formula & symmetry & case & method & remark & result & experimental value \\
\hline
TaScCa₂O₆ & Fm3̄m & in the unit cell of Ca₂ScBiO₆ & HSE06 & doubtful: two programs disagree under PBEsol & computed minimum direct energy gap 4.659 eV & - \\
KRbS₅ & Cm & in the unit cell of RbKSe₅ & r²SCANh & - & computed minimum direct energy gap 2.101 eV & - \\
Cd₂GeSe₄ & Aem2 & - & HSE06 & - & computed minimum direct energy gap 0.635 eV & - \\
NaAs₃O₄I₂ & Amm2 & under an applied pressure of 2 GPa & M06 & - & computed minimum direct energy gap 2.594 eV & - \\
Pt₂TiSSe₅ & P3m1 & - & HSE06+D3(BJ) & doubtful & computed minimum direct energy gap 0.528 eV & - \\
C₆H₈O₅ & P2/c & under an applied pressure of 3 GPa & LDA & - & computed minimum direct energy gap 3.178 eV & - \\
HfO₂ & Pmn2₁ & +2.25% [100]/[010] shear strain & HSE06 & - & computed minimum direct energy gap 5.811 eV; E(ε) − E(0) 1.618 meV atom⁻¹; τ 2.061 GPa & unstrained HfO2 (phase not stated): smallest direct gap 5.9 eV \\
TiHf₄SSe₉ & P3m1 & - & sX-LDA & - & computed minimum direct energy gap 0.792 eV & - \\